Simulation summary

Crystal & Space group & Case & Theory & Remark & Isotropic ²⁵Mg hyperfine coupling a [MHz] & Axial ²⁵Mg hyperfine coupling b (A∥ = a + 2b) [MHz] \\
\hline
4H-SiC & #186 & magnesium substituting for silicon neighboring sulfur substituting for carbon, 4H polytype, charge +1, spin 1/2, on the quasi-cubic site of C and the quasi-cubic site of Si, about C1 symmetry, nucleus: Mg with 4 C at 2.02 to 2.57 Å and 1 S at 2.36 Å, part of the defect, 2.1 Å from the atom with the most spin & DD-PBE0 on HSE06 geometries & rough, as it's sensitive to the k-mesh; the isotropic part lacks core polarization & 6.51 & -3.66 \\
theta-Al$_{2}$O$_{3}$ & #12 & magnesium substituting for aluminum, charge 0, spin 1/2, on the Al site with 6 O at a mean 1.93 Å, about C1 symmetry, nucleus: Mg with 6 O at 1.96 to 2.12 Å, part of the defect, 2.12 Å from the atom with the most spin & r2SCAN on HSE06 geometries & HSE06, which gave the structure, may spread the hole too far; the isotropic part lacks core polarization & 1.69 & -0.14 \\
MgO & - & fluorine substituting for oxygen neighboring gallium substituting for magnesium, charge +1, spin 1/2, about C4v symmetry, nucleus: Mg with 1 F at 1.95 Å and 5 O at 1.99 to 2.10 Å, 4.49 Å from the atom with the most spin & HSE06 & this charge is never the stable one; the isotropic part lacks core polarization & -2.76 & -0.21 \\